Calculated properties

PBEsol+U predicts that Ag2CrO2 in P-3m1 has a density of states N(E) averaged over approximately EF ± 0.2 eV of 0.273 states/eV per atom, a degree of spin polarisation around EF of 76.91 % and a maximum atom-resolved spin moment of 2.837 μB.

DFT (PBEsol) gives Bi on the Se site (next to 3 Pd) in a sheet of PdSnSe3 (1 out of 12) (remark: doubtful) an E_vac − EF of 5.30 eV.

r2SCAN+rVV10 predicts that vanadium on the Mo site (site 1 of 3) in WMo3SSe7 in P3m1, no. 156 (1 out of 12) (remark: doubtful: the moment doesn't fit the electron count, so bands are partly filled on this k-mesh) has a total spin moment ms of the cell of 0.750 μB and a maximum atom-resolved spin moment of 0.607 μB.

vdW-DF3-opt2 predicts that TaBi6O12 in R-3, no. 148 (remark: doubtful: a reported test of magnetic order or of stability may not show what is said of it) has a density of states N(E) averaged over approximately EF ± 0.4 eV of 0.427 states/eV per atom.

hybrid DFT (HSE06) gives the (100) surface of Cd5S3Se2 in Immm, no. 71 (d_slab = 3.9 Å) (remark: doubtful: this k-mesh is coarse for a metal) an electron affinity of 3.66 eV.

r2SCAN+rVV10 predicts that In on the Ge site in Sr3Ga3Ge2TaO14 in P321, no. 150 (1 out of 4) has a total spin moment ms of the cell of 1 μB and a maximum atom-resolved spin moment of 0.326 μB.

r2SCAN+D3(BJ) predicts that Ga3AlSe2S2 in Cm (remark: doubtful) has a conduction-band effective mass of 0.51 mₑ.

DFT (PBEsol) gives the (11-20) surface of K6O2Se in P-31m, no. 162 (d_slab = 3.4 Å) a specific surface energy of 0.24 J/m^2.

DFT (r2SCAN) gives the (110) surface of lautite (CuAsS) in Pnma (5.3 Å film) an electron affinity of 4.88 eV.

WC predicts that the (010) surface of TiSiC2 in Pmc21 (11.9 Å film) (remark: doubtful: it includes the strain energy of another functional's geometry) has a specific surface energy of 2.25 J/m^2.

v2-sregTM gives the (100) surface of SrNiSiN in P4/nmm, no. 129 (d_slab = 3.7 Å) an E_vac − EF of 2.72 eV.

hybrid DFT (HSE06) gives YSc4AlN6 in P2/m, no. 10 a calculated maximum gap around the Fermi energy of 1.174 eV and a calculated HOMO-LUMO energy gap ΔEHL of 1.174 eV.

DFT (r2SCAN) gives O on the Cl site in Rb2AgCuBr4Cl2 in I4/mmm, no. 139 (1 out of 8) (remark: doubtful) a total spin moment ms of the cell of 0.379 μB and a maximum atom-resolved spin moment of 0.447 μB.

DFT (LDA) gives a neutral Pb vacancy (site 1 of 4) in Pb6SeTe5 in Pmmm, no. 47 (24-atom supercell, elemental reference states) (remark: doubtful: it includes the strain energy of another functional's geometry) an E_f of 2.47 eV.

r2SCAN+rVV10 predicts that the (100) surface of Ca2MgRh2 in P4/mbm (13.9 Å film) has a density of states N(E) averaged over approximately EF ± 0.2 eV of 0.372 states/eV per atom.

EAM (force field) gives Ag5Cu2 in C2/m, no. 12 a mean atomic volume of 15.9 Å³ per atom.

HISS gives Mo on the W site (next to 8 V and 6 W) in TaV2W3 in P4/mmm, no. 123 (1 out of 12) a density of states N(E) averaged over approximately EF ± 0.4 eV of 0.693 states/eV per atom.

SevenNet-0 (machine-learned potential) gives Sc3TiCo16Au4 in P-43m, no. 215 an E_form of -0.19 eV/atom.

DFT (PBEsol) predicts that the (10-10) surface of FeCo5 in P-62m, no. 189 (d_slab = 3.7 Å) has a net magnetic moment μ of 1.98 Bohr magnetons per atom.

DFT (r2SCAN) gives the (100) surface of Mg5Sc3 in I4/mmm (7.5 Å film) a mean nearest-neighbour distance of 3.042 Å, a vertical distance between the film's topmost and bottommost nuclei of 5.264 Å and a shortest interatomic distance of 2.979 Å.

HISS gives Mo on the vanadium site (site 2 of 3) in V7Ir in I4/mmm, no. 139 (1 out of 28) a density of states N(E) averaged over approximately EF ± 0.4 eV of 0.696 states/eV per atom.

PET-OMat-S (machine-learned potential) gives Si on the As site (site 1 of 2) in CaAsSe3 in P1, no. 1 (1 out of 6) a substitutional energy of 0.24 eV.

DFT (PBEsol) gives a (0001) film of La (about 15 Å thick) a lattice parameter along the a axis of 3.658 Å, a mean nearest-neighbour distance of 3.605 Å and a thickness between the outermost atoms of 11.88 Å.

r2SCAN+rVV10 predicts that the (001) surface of PbVO3Cl in Pnma, no. 62 (d_slab = 7.1 Å) has an electron affinity of 5.07 eV.